## AgGaSe2 (Pmn21)
LDA results
remark: doubtful: it includes the strain energy of another functional's geometry
total energy with respect to the I4̄2d structure: 75.81 meV/atom

## CuInTe2 (Pmn21)
r2SCAN+D3(BJ) results
total energy with respect to the I4̄2d structure: 51.08 meV/atom

## AlAgS₂ (R3m, No. 160)
PET-MAD-S 1.6 (machine-learned potential) results
total energy with respect to the I4̄2d structure: 80.17 meV/atom